First-principles data

ordered In0.25Al0.75As [P-43m], substitutional phosphorus impurity at the aluminum site (PAl), alloy with ordered site occupancies by DD-RSH-CAM -> zero phonon line (hole capture at charge 0) 1.20 eV, relaxation energy (hole capture at charge 0) 0.18 eV, mean phonon energy (hole capture at charge 0) 29 meV, lower bound on the Huang Rhys factor (hole capture at charge 0) 6.3, classical barrier to nonradiative capture (hole capture at charge 0) 1.40 eV, emission peak if radiative (hole capture at charge 0) 1.02 eV
3R-MoS2 [R3m], Br on S's site, on the 3a site with 3 Mo neighbours at a mean 2.40 Å by DD-RSH-CAM (remark: this method missed its lab check on levels) -> zero phonon line (hole capture at charge 0) 0.85 eV, relaxation energy (hole capture at charge 0) 0.13 eV, mean phonon energy (hole capture at charge 0) 29 meV, lower bound on the Huang Rhys factor (hole capture at charge 0) 4.5, classical barrier to nonradiative capture (hole capture at charge 0) 0.99 eV, emission peak if radiative (hole capture at charge 0) 0.72 eV
C-type O3Sc2, substitutional silver impurity at the scandium site (AgSc), site 8a, first coordination shell 6 × O, average site–O distance 2.12 Å by r2SCAN with HSE06 band edges -> zero phonon line (electron capture at charge -1) 2.90 eV, relaxation energy (electron capture at charge -1) 1.05 eV, mean phonon energy (electron capture at charge -1) 60 meV, classical barrier to nonradiative capture (electron capture at charge -1) 0.81 eV, emission width at 300 K (electron capture at charge -1) 0.65 eV
ordered AlSb0.75As0.25 [P-43m], substitutional fluorine impurity at the arsenic site (FAs), alloy with ordered site occupancies by r2SCAN+rVV10 with HSE06 band edges -> zero phonon line (electron capture at charge +2) 0.86 eV, relaxation energy (electron capture at charge +2) 0.28 eV, mean phonon energy (electron capture at charge +2) 13 meV, lower bound on the Huang Rhys factor (electron capture at charge +2) 21.3, classical barrier to nonradiative capture (electron capture at charge +2) 0.30 eV, emission width at 300 K (electron capture at charge +2) 0.29 eV
Al2SbAs [P-4m2], Br on Sb's site, an ordered alloy by r2SCAN+rVV10 with HSE06 band edges -> zero phonon line (electron capture at charge +1) 0.75 eV, relaxation energy (electron capture at charge +1) 0.95 eV, mean phonon energy (electron capture at charge +1) 15 meV, lower bound on the Huang Rhys factor (electron capture at charge +1) 65.1, classical barrier to nonradiative capture (electron capture at charge +1) 0.01 eV
ordered AlSb0.125As0.875 [F-43m], substitutional molybdenum impurity at the aluminum site (MoAl), ordered alloy, 16e site, first shell of 3 As and 1 Sb atoms, mean neighbour distance 2.49 Å by HSE -> zero phonon line (hole capture at charge 0) 0.96 eV, relaxation energy (hole capture at charge 0) 0.22 eV, mean phonon energy (hole capture at charge 0) 28 meV, lower bound on the Huang Rhys factor (hole capture at charge 0) 7.6, classical barrier to nonradiative capture (hole capture at charge 0) 0.64 eV, emission peak if radiative (hole capture at charge 0) 0.74 eV
wurtzite BeO [P63mc], substitutional iron impurity at the beryllium site (FeBe) by DD-RSH-CAM (remark: this method missed its lab check on levels) -> zero phonon line (electron capture at charge +1) 6.57 eV, relaxation energy (electron capture at charge +1) 1.16 eV, mean phonon energy (electron capture at charge +1) 114 meV, lower bound on the Huang Rhys factor (electron capture at charge +1) 10.2, classical barrier to nonradiative capture (electron capture at charge +1) 6.29 eV, emission peak if radiative (electron capture at charge +1) 5.41 eV
InAl7N8 [Cm], Ba on In's site, an ordered alloy by r2SCAN with HSE06 band edges + a polaron self-interaction correction (remark: this method missed its lab check on levels) -> zero phonon line (electron capture at charge 0) 2.51 eV, relaxation energy (electron capture at charge 0) 0.72 eV, mean phonon energy (electron capture at charge 0) 66 meV, lower bound on the Huang Rhys factor (electron capture at charge 0) 10.9, classical barrier to nonradiative capture (electron capture at charge 0) 1.11 eV, emission width at 300 K (electron capture at charge 0) 0.55 eV
alpha-Ga2O3, substitutional sulfur impurity at the oxygen site (SO) by HSE (remark: a charge may not be stable) -> zero phonon line (electron capture at charge +5) 3.20 eV, relaxation energy (electron capture at charge +5) 1.25 eV, mean phonon energy (electron capture at charge +5) 76 meV, classical barrier to nonradiative capture (electron capture at charge +5) 0.76 eV, emission peak if radiative (electron capture at charge +5) 1.95 eV, emission width at 300 K (electron capture at charge +5) 0.76 eV
rhombohedral AlLaO3 [R-3c], substitutional indium impurity at the aluminum site (InAl) by DD-RSH-CAM -> zero phonon line (electron capture at charge +1) 5.45 eV, relaxation energy (electron capture at charge +1) 1.34 eV, mean phonon energy (electron capture at charge +1) 63 meV, lower bound on the Huang Rhys factor (electron capture at charge +1) 21.4, classical barrier to nonradiative capture (electron capture at charge +1) 3.15 eV, emission peak if radiative (electron capture at charge +1) 4.11 eV
ordered Mg0.25Zn0.75Se [P-43m], substitutional tin impurity at the zinc site (SnZn), alloy with ordered site occupancies by r2SCAN with HSE06 band edges -> zero phonon line (electron capture at charge +2) 1.48 eV, relaxation energy (electron capture at charge +2) 0.62 eV, mean phonon energy (electron capture at charge +2) 25 meV, lower bound on the Huang Rhys factor (electron capture at charge +2) 24.8, classical barrier to nonradiative capture (electron capture at charge +2) 0.30 eV, emission width at 300 K (electron capture at charge +2) 0.44 eV
rhombohedral FOY, substitutional chromium impurity at the yttrium site (CrY) by DD-RSH-CAM (remark: this method missed its lab check on levels) -> zero phonon line (hole capture at charge -1) 4.64 eV, relaxation energy (hole capture at charge -1) 2.21 eV, mean phonon energy (hole capture at charge -1) 53 meV, lower bound on the Huang Rhys factor (hole capture at charge -1) 41.6, classical barrier to nonradiative capture (hole capture at charge -1) 0.67 eV, emission peak if radiative (hole capture at charge -1) 2.43 eV
luzonite Ga3AlAs4 [P-43m], W on Al's site, an ordered alloy by HSE -> zero phonon line (hole capture at charge 0) 1.02 eV, relaxation energy (hole capture at charge 0) 0.06 eV, emission peak if radiative (hole capture at charge 0) 0.96 eV, emission width at 300 K (hole capture at charge 0) 0.13 eV
ordered Ga0.125Al0.875N [Cm], substitutional lead impurity at the aluminum site (PbAl), ordered-alloy cell, site 2a, N coordination number 4, mean interatomic distance to these N atoms 1.90 Å by HSE (remark: a charge may not be stable; this method missed its lab check on levels) -> zero phonon line (hole capture at charge 0) 3.38 eV, relaxation energy (hole capture at charge 0) 0.87 eV, mean phonon energy (hole capture at charge 0) 74 meV, lower bound on the Huang Rhys factor (hole capture at charge 0) 11.8, classical barrier to nonradiative capture (hole capture at charge 0) 1.80 eV, emission peak if radiative (hole capture at charge 0) 2.51 eV
Dy2O3 [Ia-3], K on Dy's site, on the 8a site with 6 O neighbours at a mean 2.28 Å by DD-RSH-CAM (remark: a charge may not be stable) -> zero phonon line (electron capture at charge -1) 4.47 eV, relaxation energy (electron capture at charge -1) 1.34 eV, mean phonon energy (electron capture at charge -1) 44 meV, lower bound on the Huang Rhys factor (electron capture at charge -1) 30.1, classical barrier to nonradiative capture (electron capture at charge -1) 1.84 eV, emission peak if radiative (electron capture at charge -1) 3.13 eV
ordered In0.25Al0.75P [P-43m], substitutional silicon impurity at the phosphorus site (SiP), alloy with ordered site occupancies by DD-RSH-CAM (remark: this method missed its lab check on levels) -> zero phonon line (electron capture at charge 0) 1.75 eV, relaxation energy (electron capture at charge 0) 0.32 eV, mean phonon energy (electron capture at charge 0) 36 meV, lower bound on the Huang Rhys factor (electron capture at charge 0) 8.7, classical barrier to nonradiative capture (electron capture at charge 0) 1.64 eV, emission peak if radiative (electron capture at charge 0) 1.44 eV
CN4Si2 [Aea2], substitutional iron impurity at the carbon site (FeC) by r2SCAN with HSE06 band edges (remark: this method missed its lab check on levels) -> zero phonon line (hole capture at charge -1) 3.24 eV, relaxation energy (hole capture at charge -1) 0.78 eV, mean phonon energy (hole capture at charge -1) 102 meV, lower bound on the Huang Rhys factor (hole capture at charge -1) 7.6, classical barrier to nonradiative capture (hole capture at charge -1) 1.95 eV, emission width at 300 K (hole capture at charge -1) 0.68 eV
ordered Ga0.875Al0.125As [F-43m], substitutional rhodium impurity at the gallium site (RhGa), ordered-alloy cell, site 4a, As coordination number 4, mean interatomic distance to these As atoms 2.46 Å by DD-RSH-CAM (remark: a charge may not be stable) -> zero phonon line (electron capture at charge 0) 0.89 eV, relaxation energy (electron capture at charge 0) 0.14 eV, mean phonon energy (electron capture at charge 0) 24 meV, lower bound on the Huang Rhys factor (electron capture at charge 0) 6.0, classical barrier to nonradiative capture (electron capture at charge 0) 0.96 eV, emission peak if radiative (electron capture at charge 0) 0.75 eV
γ-InSe, nickel at an interstitial site (Ni_i) by HSE (remark: a lower state may be missing; this method missed its lab check on levels) -> zero phonon line (hole capture at charge 0) 0.70 eV, relaxation energy (hole capture at charge 0) 0.24 eV, mean phonon energy (hole capture at charge 0) 21 meV, lower bound on the Huang Rhys factor (hole capture at charge 0) 11.6, classical barrier to nonradiative capture (hole capture at charge 0) 0.21 eV, emission peak if radiative (hole capture at charge 0) 0.45 eV
rutile MgF2 [P42/mnm], Ba on Mg's site by DD-RSH-CAM -> zero phonon line (electron capture at charge +1) 10.92 eV, relaxation energy (electron capture at charge +1) 3.34 eV, mean phonon energy (electron capture at charge +1) 70 meV, lower bound on the Huang Rhys factor (electron capture at charge +1) 48.1, classical barrier to nonradiative capture (electron capture at charge +1) 4.29 eV, emission peak if radiative (electron capture at charge +1) 7.57 eV
ordered Mg0.5Zn0.5O [Pmc21], substitutional platinum impurity at the zinc site (PtZn), alloy with ordered site occupancies by DD-RSH-CAM -> zero phonon line (hole capture at charge 0) 3.52 eV, relaxation energy (hole capture at charge 0) 1.64 eV, mean phonon energy (hole capture at charge 0) 44 meV, lower bound on the Huang Rhys factor (hole capture at charge 0) 37.2, classical barrier to nonradiative capture (hole capture at charge 0) 0.54 eV, emission peak if radiative (hole capture at charge 0) 1.88 eV
rutile GeO2 [P42/mnm], Rh on Ge's site by DD-RSH-CAM -> zero phonon line (electron capture at charge 0) 2.62 eV, relaxation energy (electron capture at charge 0) 0.81 eV, mean phonon energy (electron capture at charge 0) 94 meV, lower bound on the Huang Rhys factor (electron capture at charge 0) 8.6, classical barrier to nonradiative capture (electron capture at charge 0) 1.01 eV, emission peak if radiative (electron capture at charge 0) 1.81 eV
orthorhombic Sb2Se3 [Pnma], substitutional platinum impurity at the antimony site (PtSb), 4c Wyckoff site, 6 Se neighbors, mean distance 2.95 Å by r2SCAN+rVV10 with HSE06 band edges -> zero phonon line (electron capture at charge +3) 0.72 eV
ordered In0.5Al0.5P [P-4m2], substitutional silicon impurity at the phosphorus site (SiP) by HSE (remark: not checked against measurements) -> zero phonon line (electron capture at charge 0) 1.64 eV, relaxation energy (electron capture at charge 0) 0.29 eV, mean phonon energy (electron capture at charge 0) 33 meV, lower bound on the Huang Rhys factor (electron capture at charge 0) 8.7, classical barrier to nonradiative capture (electron capture at charge 0) 1.58 eV, emission peak if radiative (electron capture at charge 0) 1.35 eV